Computed values

Compound; Symmetry; System; Theory; Remark; Result; experiment
cubic lanthanum(100)/B1 lithium fluoride (100) stack; -; -; r2SCAN+rVV10; this method failed a lab check: work of separation; work of separation (WoS) 0.263 J/m^2; -
LuB3; #55; partner: Mg(0001); DFT (r2SCAN); -; "r²SCAN adhesion energy per unit area on magnesium (0001) 2.28 J/m^2; r2SCAN wetting ratio with Mg(0001) 1.86"; -
face-centered cubic aluminum(100)/tetragonal dihafnium silicide (001) stack; -; -; r2SCAN+rVV10; -; "work of separation (WoS) 3.72 J/m^2; minimum interfacial distance 2.87 Å; junction contact potential 0.184 eV"; -
titanium dioxide (101) [I4_1/amd]/rhombohedral MgB9N(10-11) stack; -; -; r2SCAN+rVV10; -; "work of separation (WoS) 2.19 J/m^2; minimum interfacial distance 1.41 Å; interfacial dipole 0.721 eV"; -
trigonal magnesium chloride (0001)/tetragonal InPS4(100) stack; -; -; r2SCAN+rVV10; -; "work of separation (WoS) 0.110 J/m^2; minimum interfacial distance 3.45 Å; interfacial dipole 0.0246 eV"; -
cubic Pd3Sn(100)/orthorhombic strontium zirconate (010) stack; -; -; r2SCAN+rVV10; this method failed a lab check: work of separation; work of separation (WoS) 1.69 J/m^2; -
a-Al0.5Ba0.5O1.07N0.12/gallium nitride stack; -; -; DFT (r2SCAN); a learned potential made the glass; "mass density of the insulator 4.28 g/cm3; electronic dielectric constant of the gate insulator 3.15"; -
bilayer of LuCl(OH)2; -; -; r2SCAN+rVV10; -; "reversible work of separation per unit interface area 0.780 J/m^2; interlayer shear stiffness 45.7 GPa/nm; vertical gap between the layers' outermost atomic centres 0.936 Å"; -
Hf3N2; #71; -; r2SCAN+rVV10; -; total magnetic moment per atom 0.00 μB/atom; -
a-CaTiO3/4H-SiC stack; -; -; DFT (r2SCAN); a learned potential made the glass; "mass density of the insulator 3.19 g/cm3; electronic dielectric constant of the gate insulator 3.72"; -
cubic cadmium sulfide (110)/tetragonal bismuth oxytelluride (103) stack; -; -; r2SCAN+rVV10; -; "work of separation (WoS) 0.605 J/m^2; minimum interfacial distance 2.22 Å; interfacial dipole 0.862 eV"; -
hexagonal titanium(10-10)/tetragonal lanthanum oxychloride (001) stack; -; -; r2SCAN+rVV10; this method failed a lab check: work of separation; work of separation (WoS) 0.899 J/m^2; -
cubic iridium(110)/B1 neodymium antimonide (100) stack, coincidence cell 2; -; -; r2SCAN+rVV10; -; "work of separation (WoS) 3.00 J/m^2; minimum interfacial distance 2.62 Å; junction contact potential 1.09 eV"; -
Pnma PdSi(111) on Fm-3m CaO(100), fit 2; -; -; r2SCAN+rVV10; this method failed a lab check: work of separation; work of separation (WoS) 1.09 J/m^2; -
cadmium(0001)/ML tungsten disulfide contact; -; -; r2SCAN+rVV10 with HSE06 band edges; this method failed a lab check: a barrier's change between two contacts, against spectra; "electron barrier height 0.307 eV; hole barrier height 1.76 eV"; -
ZrNi2Be3; #65; -; DFT (r2SCAN); -; total magnetic moment per atom 0.00 μB/atom; -
monoclinic HZO(001) [ferroelectric hafnia (100)]/trigonal strontium metaantimonate (10-12) heterojunction; -; -; r2SCAN+rVV10 with HSE06 band edges; -; "valence band offset ΔEv (positive if lower in the substrate) 0.520 eV; conduction band offset ΔEc (positive if lower in the substrate) 1.38 eV"; -
lanthanum oxide (0001) (A-type sesquioxide structure) with a rhodium(111) overlayer; -; -; r2SCAN+rVV10 with HSE06 band edges; -; electron barrier height 2.84 eV; -
fcc copper(111)/body-centered cubic tungsten(111) stack; -; -; r2SCAN+rVV10; -; "work of separation (WoS) 3.67 J/m^2; minimum interfacial distance 2.39 Å; junction contact potential 0.585 eV"; -
cubic lead fluoride (111)/cubic lead sulfide (111) heterojunction; -; -; r2SCAN+rVV10 with HSE06 band edges; -; "valence band offset ΔEv (positive if lower in the substrate) -3.46 eV; conduction band offset ΔEc (positive if lower in the substrate) 1.52 eV"; -
orthorhombic lanthanum yttrium oxide (110)/orthorhombic bismuth niobate (010) stack; -; -; r2SCAN+rVV10; -; "work of separation (WoS) 1.25 J/m^2; minimum interfacial distance 2.14 Å; interfacial dipole -1.61 eV"; -
SrAlSiN3; #9; -; DFT (r2SCAN); -; "calculated density 4.19 g/cm3; formation energy with respect to competing phases 5 meV per atom; atomization energy per atom 5.53 eV atom⁻¹"; SrAlSiN3 (orthorhombic, Cmc21): density 4.145 g/cm³ (calculated from X-ray cell)
junction between Ga0.5625In0.4375As and Al0.375Ga0.625As0.8125P0.125Sb0.0625 on a (001) GaAs substrate; -; -; HSE06 + SOC; -; "conduction band offset ΔEc (positive if lower in the first layer) 0.683 eV; valence band offset ΔEv (positive if lower in the second layer) 0.287 eV; computed band gap of the first layer 0.784 eV; computed band gap of the second layer 1.75 eV"; -
orthorhombic Pd3B(010)/hexagonal aluminum nitride (11-20) stack; -; -; r2SCAN+rVV10; -; "minimum interfacial distance 2.10 Å; interfacial dipole 0.0416 eV"; -